{"formula": "α-cristobalite SiO2(101) with 4.9 single silanols per nm²", "case": "reaction O-Ru(EtCp)* + O3 → O-Ru(EtCpO3)* (oxidant's insertion; following O-H* + Ru(EtCp)(dmpd) → O-Ru(EtCp)* + Hdmpd; the grafted Ru is bonded to one O and one OH of the surface; dmpd = 2,4-dimethylpentadienyl), 1.63 nm² cell", "xc": "RPBE//r²SCAN+rVV10", "remark": "not checked against measurements; a spin crossing wasn't calculated; its electronic state is in doubt; one determinant describes ozone poorly; the surface has already gained unpaired spins", "activation barrier (largest rise from a minimum to a saddle) [eV]": 0.98}
{"formula": "hydroxylated monoclinic HfO2(-111), with 2.3 terminal OH and 2.3 bridging OH per nm²", "case": "reaction O-H* + O-GaMe2* → (O)2GaMe* + CH4 (later ligand exchange; following O-H* + GaMe3 → O-GaMe2* + CH4; the grafted Ga is bonded to one O and one OH of the surface), 1.31 nm² cell", "xc": "transition-state theory on r²SCAN+rVV10", "remark": "this method missed its lab check on barriers", "log10 of the rate constant of crossing the barrier in s⁻¹ (100 °C)": -7.6, "log10 of the rate constant of crossing the barrier in s⁻¹ (200 °C)": -3.2, "log10 of the rate constant of crossing the barrier in s⁻¹ (300 °C)": -0.4, "log10 of the rate constant of crossing the barrier in s⁻¹ (400 °C)": 1.6}
{"formula": "F-43m BP host with carbon incorporated at 1.56% of the boron lattice positions (6.7×10²⁰ cm⁻³)", "case": "periodically repeated neutral dopants, lattice constants fixed at the undoped r2SCAN values, no SOC", "xc": "HSE06 on r²SCAN geometries", "remark": "this method missed its lab check", "calculated change in the band gap on doping (between the host-like band edges) [eV]": -0.085}
{"formula": "wurtzite aluminum nitride", "sg": "No. 186", "case": "Tc on the Al site, charge +1, spin 1/2, about Cs symmetry, nucleus: Tc with 4 N at 1.90 to 2.07 Å, part of the defect and with the most spin", "xc": "HSE06 hybrid DFT", "remark": "transition-metal guests' couplings missed their lab check; the orbital term is left out, and may be large", "isotropic ⁹⁹Tc hyperfine coupling a [MHz]": -285, "axial ⁹⁹Tc hyperfine coupling b (A∥ = a + 2b) [MHz]": 114}
{"formula": "niobium carbide (NbC)", "sg": "No. 225", "case": "interstitial Ga", "xc": "r2SCAN meta-GGA", "remark": "not checked against measurements; it pushes an atom of C off its site", "solution energy (against bulk Ga) [eV]": 7.56}
{"formula": "wurtzite gallium nitride", "case": "defect pair of Fe on the Ga site and Sn on the Ga site, charge 0, spin 2, about Cs symmetry, nucleus: Sn with 4 N at 2.00 to 2.07 Å, part of the defect, 3.25 Å from the atom with the most spin", "xc": "DD-PBE0 on HSE06 geometries", "net spin on the atom (in its Voronoi cell) [electrons]": 0.001}
{"formula": "thermal ALD of MoSi2 on Mo/Si-terminated tetragonal MoSi2(110) from Mo(C6H6)2, then Si2Cl6, then H2", "case": "doses: 10 Pa for 2 s then 100 Pa for 10 s then 100 Pa for 10 s, with 5 s purges", "xc": "a mean-field microkinetic model on r²SCAN+rVV10//rev-vdW-DF2 (worse than guessing on published processes)", "remark": "this model missed its lab check; the model has no sink for the precursor's carbon, so any that stays limits growth; no sign that the precursor is stable; some by-products' volatility is assumed", "highest temperature of the ALD window (scanned from 50 to 400 °C) [°C]": 325}
{"formula": "reaction SiH3N(CH3)2* → N(CH3)2* + SiH3* on Si-terminated CoSi2(111) precovered with 3.4 acac per nm²", "case": "1.49 nm² cell, acac: acetylacetonate", "xc": "RPBE//rev-vdW-DF2", "remark": "the layer has a lower arrangement that the search missed; the surface itself rearranges; counts from the reactant's rearranged layer; the top may be too high, as its layer is in a higher form than the reactant's", "energy of the transition state relative to the gas-phase reactant [eV]": 3.83}
{"formula": "alpha-phase Al2O3 with a clean exposed (0001) plane", "case": "ordered monolayer of the carboxylic acid C7H5F9O2 (R-COOH → RCOO* + H*, R = 1H,1H,2H,2H-perfluorohexyl, H* on a surface anion), Γ = 2.04 molecules nm⁻², 2/cell", "xc": "optB88-vdW on rev-vdW-DF2 geometries", "remark": "this kind of calculation missed its lab check; such changes were mostly too negative; includes a rearrangement of the surface; a surface atom has sunk, which raises the work function, and another form may be as low", "change in work function on coating (the step in the vacuum level, with no band bending) [eV]": -0.31}
{"formula": "cubic indium phosphide", "sg": "No. 216", "case": "interstitial H, charge 0, spin 1/2, about C3v symmetry, nucleus: In with 4 P at 2.55 to 2.56 Å, 4.23 Å from the atom with the most spin, mean of 3 alike", "xc": "DD-PBE0 on HSE06 geometries", "remark": "this charge is never the stable one; the isotropic part lacks core polarization", "isotropic ¹¹⁵In hyperfine coupling a [MHz]": 162, "axial ¹¹⁵In hyperfine coupling b (A∥ = a + 2b) [MHz]": 6.50}
{"formula": "clean InAs(110)", "case": "reaction Bi (adatom) + As (top layer) → Bi (top layer) + As (adatom) (incorporation of an adatom), 1.57 nm² cell", "xc": "r²SCAN+rVV10", "mean length of the Bi atom's bonds to the host (as an adatom) [Å]": 3.04, "mean length of the Bi atom's bonds to the host (in the top layer) [Å]": 2.91}
{"formula": "rutile TiO2", "sg": "P42/mnm", "case": "Pt on Ti's site, charge -1, spin 1/2, about D2h symmetry, nucleus: O with 3 Ti at 1.95 Å, 4.55 Å from the atom with the most spin, mean of 2 alike", "xc": "r²SCAN on HSE06 geometries", "quadrupole coupling eQVzz/h of ¹⁷O [MHz]": 1.17, "net spin on the atom (in its Voronoi cell) [electrons]": 0.007}
{"formula": "beta-gallium oxide", "sg": "No. 12", "case": "defect pair of F on the O site and Fe on the Ga site, charge 0, spin 2, on the O site with 3 Ga at a mean 1.91 Å and the Ga site with 6 O at a mean 2.00 Å, about C1 symmetry, nucleus: O with 2 Ga at 1.81 to 1.82 Å and 1 Fe at 1.98 Å, 1.98 Å from the atom with the most spin", "xc": "HSE06 hybrid DFT", "principal ¹⁷O hyperfine value (smallest in size) [MHz]": -10.4, "principal ¹⁷O hyperfine value (middle in size) [MHz]": -12.0, "principal ¹⁷O hyperfine value (largest in size) [MHz]": -14.4, "core-polarization part of the isotropic ¹⁷O hyperfine coupling [MHz]": 1.32}
{"formula": "ditantalum nitride (Ta2N)", "sg": "No. 162", "case": "P_i diffusion, P on the N site with that N atom displaced, slowest direction, along [001]", "xc": "r²SCAN + harmonic transition-state theory", "remark": "not checked against measurements; the lowest interstitial has a host atom off its site, which may take a high barrier to reach; in the undisturbed crystal it would dissolve less, bind to vacancies more strongly and perhaps move faster; one saddle of the network is mostly a move of host atoms, with an assumed prefactor; reaching this path from the most stable site may cost more", "log10 of the diffusivity in m²/s (100 °C)": -51.0, "log10 of the diffusivity in m²/s (400 °C)": -31.2, "log10 of the diffusivity in m²/s (800 °C)": -22.0, "activation energy of diffusion (Arrhenius slope at 400 °C) [eV]": 3.30, "log10 of the diffusion prefactor D0 in m²/s (400 °C)": -6.5}
{"formula": "Si-for-W substitution at the CSL interface of tetragonal WSi2(110) and TiN(111) (Ti-terminated)", "case": "antisite coverage of 1 per 0.71 nm², lattice matching 4:9 (surface cells), θ = 0.2°, ε(TiN) = 1.2%, 0.4%", "xc": "RPBE", "remark": "the same calculation in r2SCAN missed its lab check; an idealized interface, with no sites tried inside the TiN; the conductor would break within itself first", "Rice-Wang change in the work of separation per antisite atom (negative if embrittling) (antisite atom on the TiN fracture surface) [eV]": -0.73}
{"formula": "monolayer SnS2 on a polar monolayer of CuBiP2S6", "case": "√3×√3 on 1×1 cells, rotated by 30°, the polar layer strained to fit, the polar layer's dipole towards SnS2, which lies on its side with the Cu", "xc": "HSE06-D3(BJ) on r²SCAN+rVV10 geometries", "remark": "not checked against measurements", "electrostatic potential step (vacuum above minus below) [V]": 0.325}